Formula & Symmetry & Case & Method & Remark & Result \\
\hline
trigonal Pt$_{2}$Al$_{3}$ & P-3m1 & suspended (0001)-oriented film, 3.11 nm in thickness,, slab of 30 atomic planes cleaved to leave Al 0.97 Å above the underlying Pt plane on each face, conduction along [1-100] at 300 K & RPBE on rescaled r2SCAN geometries & not checked against measurements & ballistic conductance per width 19.1 G₀/nm; ballistic conductance per cross-sectional area 0.469 ×10¹⁵ S/m²; ratio to the bulk's ballistic conductance per area 0.987; ratio to the bulk's conductivity (at the same constant relaxation time) 0.919 \\
β-SiC & - & $\mathrm{B_{C}}$–$\mathrm{B_{C}}$ center, 3C polytype, charge -1, spin 1/2, about C2v symmetry, nucleus: Si with 2 C at 1.88 Å and 2 B at 1.96 to 1.97 Å, 1.96 Å from the atom with the most spin & HSE06 & - & net spin on the atom (in its Voronoi cell) 0.112 electrons; net s spin on the atom (in its PAW sphere) -0.001 electrons; net p spin on the atom (in its PAW sphere) 0.073 electrons; net d spin on the atom (in its PAW sphere) 0.015 electrons \\
AlH(CH$_{3}$)$_{2}$ on Al/Sc-terminated Al$_{3}$Sc(111) in the presence of preadsorbed CH$_{3}$ (8.6 × 10¹⁴ cm⁻²) & - & A = 1.16 nm² & optB88-vdW//rev-vdW-DF2 & the same calculation in rev-vdW-DF2 missed its lab check on clean surfaces; an adsorbed state may be short-lived; it binds differently on the clean surface & change in adsorption energy from the clean surface (positive if weaker) 0.87 eV \\
HfSiO4 & I41/amd & Si on Hf's site next to Si on Hf's site, in its lowest form at each charge & HSEsol & the supercell may bias an open shell's anisotropy; not checked against measurements & lowest principal value of the elastic dipole (positive if it expands the crystal) (charge +1, Fermi level at the valence band top) 7.7 eV; middle principal value of the elastic dipole (positive if it expands the crystal) (charge +1, Fermi level at the valence band top) 13.8 eV; highest principal value of the elastic dipole (positive if it expands the crystal) (charge +1, Fermi level at the valence band top) 24.2 eV \\
low-cristobalite SiO$_{2}$(101) carrying 4.9 NH$_{2}$ per 100 Å² & - & reaction N-H* + ZrCp(NMe2)3 → N-Zr(C5H5)(NMe2)2* + HNMe2 (first ligand exchange), simulation cell of area 1.63 nm² & r2SCAN+rVV10 & the surface is metastable, as it has a lower form & length of the new Zr-N bond in the product 2.10 Å \\
rocksalt MgO with 4 Mg replaced by Be in a supercell of 16 formula units & - & one quasi-random cell, (001) film clamped to the lattice of TiN, space group P1, pseudocubic axes a ≤ b & PBEsol & not checked against measurements; the film keeps a shear from its dopants' order; includes local shifts around the defects & ionic polarization from formal charges 51.2 μC/cm² \\
IrCl(CO)$_{3}$* → Ir(CO)$_{3}$* + Cl* on Ir(111) precovered with 7.8 Si/nm² & - & A = 1.03 nm² & harmonic transition-state theory on r2SCAN+rVV10//rev-vdW-DF2 & the same calculation in rev-vdW-DF2 missed its lab check on clean surfaces' barriers; a bond is so stretched that an adsorbate may be little more than its pieces; it may split as it lands; the surface itself rearranges; may be too fast, as any rise to the separated fragments isn't counted & log10 of the forward rate constant in s⁻¹ (200 °C) 11.9; log10 of the forward rate constant in s⁻¹ (300 °C) 12.0; log10 of the forward rate constant in s⁻¹ (400 °C) 12.1 \\
MoS$_{2}$ multilayer of 6 layers in AbA CaC AbA CaC AbA BcB order & - & stacking notation starts at the bottom, capitals mark anions & r2SCAN+rVV10 & not checked against measurements & mean electrostatic potential at layer 5's atoms minus layer 4's (from the bottom) -55.6 mV; electron transfer upward from layer 4 to layer 5 1.78 ×10¹² cm⁻²; mean electrostatic potential at layer 6's atoms minus layer 5's (from the bottom) -62.3 mV; electron transfer upward from layer 5 to layer 6 1.77 ×10¹² cm⁻² \\
interstitial H in loosely packed, low-density amorphous InGaZnO$_{4}$ (5.24 g/cm³) & - & structure 1, 168 atoms per cell & HSE06 (relaxed in HSE06) + transition-state theory with r2SCAN prefactors & a learned potential made the glass; the activation energy is too high, to judge by measurements & log10 of the defect's diffusivity in cm²/s (at 100 °C, Fermi level at the conduction band minimum, with trapping at charge -1) -19.0; log10 of the defect's diffusivity in cm²/s (at 200 °C, Fermi level at the conduction band minimum, with trapping at charge -1) -15.2; log10 of the defect's diffusivity in cm²/s (at 300 °C, Fermi level at the conduction band minimum, with trapping at charge -1) -12.7; log10 of the defect's diffusivity in cm²/s (at 400 °C, Fermi level at the conduction band minimum, with trapping at charge -1) -10.9 \\
initially bare Ge(100), with buckled dimers (p(2×2)), then modified (added F: 6.3 per nm²) & - & recoil ejection of F from the surface, kick along the outward normal to the F atom, which has 1 F-Ge bond to the surface and is outermost, 1.28 nm² cell at 0 K, one trajectory after a recoil of 5.165 eV & r2SCAN molecular dynamics & - & kinetic energy of the F along the normal (at 7.84 fs) 3.71 eV; kinetic energy of the F along the normal (at 17.69 fs) 2.08 eV; kinetic energy of the F along the normal (at 30.83 fs) 1.14 eV; kinetic energy of the F along the normal (at 47.7 fs) 0.70 eV; kinetic energy of the F along the normal (at 67.21 fs) 0.50 eV \\
hydrogenated amorphous silicon, with 10% H (modelled as H12Si108) & - & reaction Si-Si + HCl → Si-Cl + H-Si of one molecule with one Si-Si bond, at one 2.29 Å bond picked for a low transition state, with the attacked Si bonded to 4 Si, and the leaving Si to 4 Si at angles of 62°, 111° and 138° to the bond & r2SCAN+rVV10 & barely checked against measurements; a learned potential made the glass; some cells of the glass have a lower form; probably about 0.2 eV too low, to judge by coupled cluster on molecules; the attacked bond doesn't fully break & transition-state energy (relative to the free gas and the empty glass) -0.06 eV \\
β-Ga2O3 & C2/m & Hf on Ga's site next to Li on Ga's site, charge +1, spin 1, on the Ga site with 4 O at a mean 1.84 Å and the Ga site with 6 O at a mean 2.00 Å, about C1 symmetry, nucleus: Hf with 6 O at 2.02 to 2.15 Å, part of the defect, 4.85 Å from the atom with the most spin & PBEsol on HSE06 geometries & - & net spin on the atom (in its Voronoi cell) 0.000 electrons \\
amorphous Ga-Zn-O with Ga:Zn = 2:1 & - & O atom (bonded to 2 Ga and 1 Zn; 3.26 Å from the defect) at an O vacancy (charge 0; the missing O was bonded to 3 Ga; nearest metals Ga at 1.3 Å, Ga at 1.8 Å, Ga at 2.9 Å, Zn at 3.4 Å and Ga at 3.5 Å) & HSE06 on r2SCAN geometries & such values missed their lab check; a learned potential made the glass; includes a lasting rearrangement of the glass & quadrupole coupling C_Q of ¹⁷O 5.70 MHz \\
the reaction Si3H8* → SiH3SiH2SiH2* + H* on Si-terminated CoSi2(111) precovered with 0.7 iPr-dad per nm² & - & 1.49 nm² cell, iPr-dad: 1,4-diisopropyl-1,4-diazabutadiene & rev-vdW-DF2 & not checked against measurements; an adsorbed state may be short-lived & reaction energy (each species adsorbed separately) -0.99 eV \\
amorphous Ga-Zn-O with Ga:Zn = 1:1 & - & Ga atom (bonded to 4 O; to 5 O without the defect; 3.05 Å from the defect) at an O vacancy holding one H (charge -1; as H on metal; the missing O was bonded to 1 Ga and 3 Zn; nearest metals Ga at 1.8 Å, Zn at 2.6 Å, Zn at 2.6 Å, Zn at 2.7 Å and Ga at 2.8 Å) & HSE06 on r2SCAN geometries & such values missed their lab check; a learned potential made the glass; metals trap two of the electrons; includes a lasting rearrangement of the glass & quadrupole coupling C_Q of ⁷¹Ga 22.8 MHz \\
amorphous In-Ga-O with In:Ga = 1:5 & - & O atom (bonded to 1 In and 2 Ga; 3.20 Å from the defect) at interstitial H (charge -1; as H on metal; nearest metals Ga at 1.6 Å, Ga at 2.3 Å, Ga at 2.4 Å, Ga at 2.8 Å and Ga at 3.0 Å) & r2SCAN & not checked against measurements; a learned potential made the glass; usually not the lowest form at this charge; without the cell's charged background, about 0.2 eV higher per unit of positive charge; with the core hole its sign may differ & initial-state O 1s binding-energy shift (relative to its element's mean in the defect-free film) -0.36 eV; initial-state O 1s binding-energy shift (relative to the same atom without the defect) -0.04 eV \\